At the ωB97X-D3(BJ) level, gaseous Se(NH2)(NHtBu) (name: amido(tert-butylamido)selenium) shows a q_Hirshfeld(Se) of 0.12 e, a net charge on the amido ligand from Hirshfeld population analysis of -0.06 e and a HPA charge on the NHtBu ligand of -0.07 e.